First-principles data

Calculations on Mo migration by the vacancy mechanism in RuTi (Pm-3m) (on Ti's site, paired with a vacancy of Ti) with RPBE on r²SCAN geometries (remark: the same calculation in r2SCAN missed its lab check) yield an activation energy for diffusion with a frozen-in vacancy concentration of 2.76 eV.